Within r2SCAN, Pd$_{7}$Ga (Fm$\bar{3}$m, #225) is found to have a CIE L* of 85, an a* of 0.00, a colour coordinate b* of 6 and a C* value in CIELAB color space of 6.
Zr$_{3}$PdS (Cmcm, #63) was studied in r2SCAN, where its CIE L* equals 79, its a* equals 0.00, its colour coordinate b* equals 9 and its C* value in CIELAB color space equals 9.
In$_{2}$Mo$_{15}$Se$_{19}$ (R$\bar{3}$c, #167) was studied in r2SCAN, where its CIE L* equals 70, its a* equals -1, its colour coordinate b* equals 0.00 and its C* value in CIELAB color space equals 1.
Within r2SCAN, MgTaRhIr (I$\bar{4}$m2, #119) is found to have a CIE L* of 76, an a* of 0.00, a colour coordinate b* of 2 and a C* value in CIELAB color space of 2.